Compound & Symmetry & Theory & Result \\
\hline
Sn2Mg3 & R-3c, #167 & r2SCAN & density of states at the Fermi level with spin-orbit coupling 0.15 per eV per atom \\
SbTe3 & Pmmm, #47 & r²SCAN+rVV10 & density of states at the Fermi level with spin-orbit coupling 0.55 per eV per atom \\
Sn2In4Ba & P4_2/mnm, #136 & r2SCAN & density of states at the Fermi level with spin-orbit coupling 0.36 per eV per atom \\
La6Pb2C & Fm-3m & r2SCAN & density of states at the Fermi level with spin-orbit coupling 0.67 per eV per atom \\
Co3VHf2 & R-3m, #166 & r2SCAN & density of states at the Fermi level with spin-orbit coupling 0.86 per eV per atom; E_coh with spin-orbit coupling 5.36 eV/atom \\
RhPtCu3 & C2/m & r2SCAN & density of states at the Fermi level with spin-orbit coupling 0.62 per eV per atom; E_coh with spin-orbit coupling 4.47 eV/atom \\
Ti6MnBi2 & P-62m & r2SCAN & density of states at the Fermi level with spin-orbit coupling 0.65 per eV per atom \\
Ba8PtAg2In & P2/m & r2SCAN & density of states at the Fermi level with spin-orbit coupling 0.95 per eV per atom \\
BiY2 & P4/nmm, #129 & r²SCAN+rVV10 & density of states at the Fermi level with spin-orbit coupling 0.62 per eV per atom \\
BaRhSn & P4/nmm & r2SCAN & density of states at the Fermi level with spin-orbit coupling 0.85 per eV per atom \\
Sc3TaPd12 & P4/mmm & r2SCAN & density of states at the Fermi level with spin-orbit coupling 0.27 per eV per atom \\
LaRh2Sn & P63/mmc & r2SCAN & density of states at the Fermi level with spin-orbit coupling 0.56 per eV per atom \\
Pt2Y3La & Pmc2_1, #26 & r2SCAN & density of states at the Fermi level with spin-orbit coupling 0.86 per eV per atom; E_coh with spin-orbit coupling 5.36 eV/atom \\
NiHf4C2 & Cmcm, #63 & r2SCAN & density of states at the Fermi level with spin-orbit coupling 0.40 per eV per atom; E_coh with spin-orbit coupling 7.05 eV/atom \\
Ca6Sn2NS & Fm-3m & r²SCAN+rVV10 & density of states at the Fermi level with spin-orbit coupling 0.53 per eV per atom \\
ordered Sc3AsTe0.5Se1.5 & C2/m, #12 & r2SCAN & density of states at the Fermi level with spin-orbit coupling 0.42 per eV per atom \\